Calculated properties

r²SCAN gives Sr3InN3 in P63/m an In 5s PDOS per atom integrated over occupied states of 1.0, an indium 5s band centre (filled states only, valence band top at zero) of -5.84 eV, an In 5p PDOS per atom integrated over occupied states of 1.5, an indium 5p band centre (filled states only, valence band top at zero) of -3.48 eV, a N 2p PDOS per atom integrated over occupied states of 4.5 and a nitrogen 2p band centre (filled states only, valence band top at zero) of -1.05 eV.